Compound, Case, Theory, Remark, Mean reaction energy between zero coverage and this coverage [eV]
initially clean amorphous HfO2 with 0.8 O atoms per nm² each replaced by 2 Cl, "reaction O(surface) + Cl2(g) → 2 Cl(surface) + 1/2 O2(g), cell area 1.20 nm²", rev-vdW-DF2//r2SCAN+rVV10, not checked against measurements; one patch of a glass that a learned potential made, -1.80
"initially bare Mo(110), after adsorbing 14.3 Br per nm²", "reaction HBr(g) → Br(surface) + 1/2 H2(g), 0.84 nm² cell", RPBE//r2SCAN+rVV10, "r2SCAN+rVV10 missed its lab check; a rebuilt layer, which a real surface needn't reach", -0.63
"La2O3 (0001) facet (hexagonal phase, hydroxylated with OH, rearranged) after an areal HCl uptake of 0.8 nm⁻²", "reaction HCl(g) → HCl(surface, split or whole), cell area 1.20 nm²", RPBE//r2SCAN+rVV10, not checked against measurements, -1.71
Si(100)-(2×1):Cl (one Cl on each dimer atom) with 5.1 Cl per nm² replaced by F, "reaction Cl(surface) + 1/2 F2(g) → F(surface) + 1/2 Cl2(g), cell area 1.18 nm²", RPBE//r2SCAN+rVV10, r2SCAN+rVV10 missed its lab check on metals, -2.04